Calculated properties

1. monoclinic Li2AgNpO6 in #12: DFT-r2SCAN (remark: Its Ag is formally divalent, but has no moment here. Opposed spins weren't tried, and may lie lower and have a far wider gap, so this state and its values may be false) effective electron mass in the c direction 0.79 m_0, conduction-band effective mass along b 0.82 m_0